First-principles data

The C-Mg pair (CN–MgAl) in wurtzite AlN (charge -1, spin 1/2, about C3v symmetry, nucleus: Al with 4 N at 1.86 to 1.91 Å, 4.92 Å from the atom with the most spin, mean of 3 alike) was studied in DD-PBE0 on HSE06 geometries (remark: the isotropic part lacks core polarization), where its isotropic component of the aluminum-27 hyperfine interaction equals 1.82 MHz and its ²⁷Al anisotropic hyperfine constant b (A∥ = a + 2b) equals 0.46 MHz.